## gaseous SiEtCl2, name: dichloro(ethyl)silicon
G0W0@ωB97X-D3(BJ)//ωB97X-D3(BJ) results
remark: not checked against measurements
binding energy of occupied level 1 (counted from the highest, with levels of like energy grouped): 8.7 eV
binding energy of occupied level 2 (counted from the highest, with levels of like energy grouped): 11.4 eV
binding energy of occupied level 3 (counted from the highest, with levels of like energy grouped): 11.8 eV
binding energy of occupied level 4 (counted from the highest, with levels of like energy grouped): 12.1 eV
binding energy of occupied level 5 (counted from the highest, with levels of like energy grouped): 12.6 eV
binding energy of occupied level 6 (counted from the highest, with levels of like energy grouped): 13.0 eV

## Si2N2O (Cmc21), B on Si's site next to P on Si's site, charge +1, spin 1/2, about C1 symmetry, nucleus: O with 1 B at 1.43 Å and 1 Si at 1.62 Å, 2.47 Å from the atom with the most spin
DD-PBE0 on HSE06 geometries results
remark: not fully relaxed
isotropic ¹⁷O hyperfine coupling a: -10.8 MHz
axial ¹⁷O hyperfine coupling b (A∥ = a + 2b): -8.22 MHz
quadrupole coupling eQVzz/h of ¹⁷O: -6.85 MHz
net spin on the atom (in its Voronoi cell): 0.044 electrons

## amorphous In-Ga-Zn-O (In:Ga:Zn = 1:2:1), O atom (bonded to 1 In, 1 Ga and 2 Zn; to 1 Ga and 2 Zn without the defect; 3.66 Å from the defect) at interstitial H (charge -1; as a hydroxyl; nearest metals Zn at 2.5 Å, Zn at 2.5 Å, Ga at 2.6 Å, Ga at 2.6 Å and Ga at 2.9 Å)
r2SCAN meta-GGA results
remark: not checked against measurements; a learned potential made the glass; metals trap two of the electrons, and in HSE06 such forms are almost never as stable as charge +1; includes a lasting rearrangement of the glass; without the cell's charged background, about 0.2 eV higher per unit of positive charge; with the core hole its sign may differ
initial-state O 1s binding-energy shift (relative to its element's mean in the defect-free film): -0.47 eV
initial-state O 1s binding-energy shift (relative to the same atom without the defect): -0.04 eV

## amorphous InGaZnO4 of low density (4.75 g/cm³), O atom (bonded to 1 In and 2 Zn; to 2 In and 2 Zn without the defect; 3.98 Å from the defect) at interstitial H (charge -1; as a hydroxyl; nearest metals Zn at 2.6 Å, Zn at 2.7 Å, In at 3.0 Å, Ga at 3.5 Å and In at 3.8 Å)
r2SCAN meta-GGA results
remark: such values missed their lab check; a learned potential made the glass; the structure isn't a minimum in HSE06; metals trap two of the electrons, and in HSE06 such forms are almost never as stable as charge +1; includes a lasting rearrangement of the glass
quadrupole coupling C_Q of ¹⁷O: -3.38 MHz
field-gradient asymmetry η: 0.58

## Bi_i in amorphous Ta40W35Si25, starting positions at the largest voids, after relaxation, mean over sites
RPBE on r2SCAN geometries results
remark: the same calculation in r2SCAN missed its lab check; a learned potential made the glass; other atoms move most in some hops; the glass settled further at some sites; some hops don't start from their lowest state; single hops understate the barrier to diffusion
barrier of the easiest single hop: 1.38 eV
solution energy at the easiest hop's saddle (against bulk Bi): 4.70 eV

## cubic C (Fd-3m), substitutional chlorine dopant (Cl_C), total magnetization (μB): 2 for q = +1, 3 for q = 0
r2SCAN meta-GGA results
remark: the spin is unsure; such energies were too low in their lab check
vertical emission energy if radiative (electron capture at charge +1): 1.51 eV
vertical photoionization energy (electron release from charge 0): 2.90 eV
vertical emission energy if radiative (hole capture at charge 0): 1.46 eV
vertical photoionization energy (hole release from charge +1): 2.85 eV

## gaseous VH(vinyl)3, name: hydridotrivinylvanadium
ωB97M-V//ωB97X-D3(BJ) results
remark: not checked against measurements
vertical ionization energy: 7.16 eV
adiabatic ionization energy (the cation is rearranged): 4.10 eV
vertical electron affinity: 0.71 eV
adiabatic electron affinity (the anion is rearranged): 2.13 eV
anion vertical detachment energy (the anion is rearranged): 2.64 eV

## monoclinic (P21/c) HfO2 with Sc on 6.25% of the cation sites and compensating vacancies on 1.56% of the O sites, clamped to the polar phase's (001) plane at 0% biaxial strain, in its own lowest orientation, one quasi-random Hf30Sc2O63 cell
r2SCAN meta-GGA results
remark: not checked against measurements
energy relative to the polar Pca21 film: -52.8 meV per formula unit

## N2H4 on C6H6/Mo(110) at a precoverage of 1.7 C6H6/nm², 1.75 nm² surface supercell
optB88-vdW//rev-vdW-DF2 results
remark: the same calculation in rev-vdW-DF2 missed its lab check on clean surfaces
adsorption energy (negative if bound): -1.37 eV

## monoclinic HfO2(010) between TiN(001) electrodes with 3.7 more O per nm², O atom (bonded to 2 Hf at 1.97 to 2.12 Å and 1 La at 2.25 Å; bonded to the added La; 4.4 Å into the monoclinic HfO2(010) from the electrode's outer plane) at La on Hf's site (2.8 Å into the monoclinic HfO2(010) from the electrode's outer plane) in a stack
r2SCAN meta-GGA results
remark: one small model of the interface
Bader charge of O (ground state): -1.31 e
gain of electrons on the atom with a core hole (in the bands within about 1 eV of the Fermi level): 0.00

## orthorhombic NiSi (Pnma), interstitial osmium atom (Os_i)
optB86b-vdW on r2SCAN geometries results
remark: not checked against measurements; it pushes an atom of Ni off its site
solution energy (against bulk Os): 1.17 eV

## reaction Ru(dmpd)2* → Ru(dmpd)* + dmpd* on Ru(0001) precovered with 1.3 dmpd per nm², 1.59 nm² cell, dmpd: 2,4-dimethylpentadienyl
r2SCAN+rVV10//rev-vdW-DF2 results
remark: the same calculation in rev-vdW-DF2 missed its lab check on clean surfaces' barriers; the saddle is mainly another motion than the bond's breaking
activation barrier from the adsorbed reactant: 1.16 eV